Calculated properties

Mg2CuPt3Zn6 intermetallic (Imm2)
functional: DFT-PBEsol
E_f: -0.39 eV atom⁻¹

barium zirconium hafnium oxide Ba2ZrHfO6 (Fm-3m)
functional: WC
calculated band gap E_g: 3.34 eV